Simulation summary

DFT-r2SCAN run on Hf2CSb in R-3m finished: resistivity–mean free path product in the basal plane = 9.411 10⁻¹⁶ Ω m², ρλ along the c-axis = 32.19 10⁻¹⁶ Ω m²
DFT-r2SCAN run on InNi2Ga in P4/mmm finished: resistivity–mean free path product in the basal plane = 7.613 10⁻¹⁶ Ω m², ρλ along the c-axis = 10.78 10⁻¹⁶ Ω m²
DFT-r2SCAN run on LaSr in P-6m2, fixed CaLa cell finished: resistivity–mean free path product in the basal plane = 21.17 10⁻¹⁶ Ω m², ρλ along the c-axis = 12.34 10⁻¹⁶ Ω m²
DFT-r2SCAN run on Au, (111) biaxial strain, ε = -3% finished: resistivity–mean free path product in the basal plane = 8.275 10⁻¹⁶ Ω m², ρλ along the c-axis = 8.719 10⁻¹⁶ Ω m², average in-plane normal stress (+ tensile, − compressive) = -6.188 GPa